Simulation summary

Formula & System & Theory & Remark & Result \\
\hline
amorphous In-Zn-O with In:Zn = 5:1 & In atom (bonded to 6 O; 2.62 Å from the defect) at an O vacancy holding two H (charge +2; as one H on metal and a hydroxyl; the missing O was bonded to 2 In and 1 Zn; nearest metals Zn at 1.9 Å, In at 2.3 Å, In at 2.5 Å, Zn at 2.7 Å and In at 3.4 Å) & LAK on r2SCAN geometries & such values missed their lab check, which had only other elements; a learned potential made the glass & ¹¹⁵In nuclear quadrupole coupling constant (C_Q) -318 MHz \\
amorphous In-Zn-O with In:Zn = 2:1 & In atom (with a share of the trapped electrons; neighbours O at 2.07, 2.40, 2.41 and 2.46 Å; nearest metal In at 3.00 Å; 1.59 Å from the defect) at an O vacancy (charge 0; the missing O was bonded to 3 In and 1 Zn; nearest metals In at 1.6 Å, In at 2.1 Å, In at 2.4 Å, Zn at 2.7 Å and In at 3.7 Å) & HSE06 on r2SCAN geometries & such values missed their lab check, which had only other elements; a learned potential made the glass; it may ionize in a larger cell & ¹¹⁵In nuclear quadrupole coupling constant (C_Q) -462 MHz; electric field gradient asymmetry parameter 0.13 \\
amorphous In-Ga oxide (In:Ga = 2:1) & In atom (bonded to 6 O at 2.16 to 2.24 Å), defect-free, quenched sample 3 & r2SCAN & such values missed their lab check, which had only other elements; a learned potential made the glass & ¹¹⁵In nuclear quadrupole coupling constant (C_Q) -63 MHz; electric field gradient asymmetry parameter 0.45 \\